Simulation summary

Within WC, Sr substituting for Ca in CaFeCoC2 (I-4m2) (1 in 5) is found to have a density of states N(E) averaged over approximately E_F ± 0.4 eV of 0.422 states/eV per atom.
The neutral point defect V_Hf in HfPt2Si2 (I4/mmm) (25-site supercell) was studied in TPSS, where its density of states N(E) averaged over approximately E_F ± 0.4 eV equals 0.528 states/eV per atom.
Within DFT (PBEsol), Sr6NbO8 (I4/mmm) is found to have a density of states N(E) averaged over approximately E_F ± 0.4 eV of 0.387 states/eV per atom.
The point defect Ge_Al (site 1 of 2) in Al (aluminium) (P4_132) (site fraction 1/40) was studied in DFT (PBEsol) (remark: doubtful), where its density of states N(E) averaged over approximately E_F ± 0.4 eV equals 0.390 states/eV per atom.
The point defect Zn_Hg in GeHgSe (P3m1) (site fraction 1/9) was studied in optB88-vdW, where its density of states N(E) averaged over approximately E_F ± 0.4 eV equals 0.192 states/eV per atom.
Within DFT (PBEsol), Co2V3Zr (Fmm2) is found to have a density of states N(E) averaged over approximately E_F ± 0.4 eV of 1.220 states/eV per atom.
Within vdW-DF3-opt2, HfV4Zr (F-43m) is found to have a density of states N(E) averaged over approximately E_F ± 0.4 eV of 1.816 states/eV per atom.
MgS4Y8 (I4/m) was studied in SOGGA, where its density of states N(E) averaged over approximately E_F ± 0.4 eV equals 0.754 states/eV per atom.
Within hybrid DFT (HSE06), the neutral point defect V_Sc (next to 10 Al, 2 Sc and 2 Zn) in Al3Sc2Zn (Pmm2) (36-site supercell) is found to have a density of states N(E) averaged over approximately E_F ± 0.4 eV of 0.406 states/eV per atom.
The neutral point defect H_i in Pt5S5Se3Te2 (P3m1) (45-site supercell) was studied in r2SCAN+D3(BJ), where its density of states N(E) averaged over approximately E_F ± 0.4 eV equals 0.202 states/eV per atom.
Within DFT (r2SCAN), Mn substituting for Mg (next to 10 Al and 2 Mg) in Mg3Al13 (Amm2) (1 in 6) is found to have a density of states N(E) averaged over approximately E_F ± 0.4 eV of 0.350 states/eV per atom, a spin polarisation near the Fermi level of -2.80 %, a total magnetization of the cell of 3.361 Bohr magnetons and a maximum local spin moment of 3.655 Bohr magnetons.
PdPt2Se3Te3 (P31m) was studied in r2SCAN+D3(BJ), where its density of states N(E) averaged over approximately E_F ± 0.4 eV equals 0.315 states/eV per atom and its formation energy referenced to the P-31m phases of Pt2PdTe6 and Pt2PdSe6 equals 8.061 meV per atom.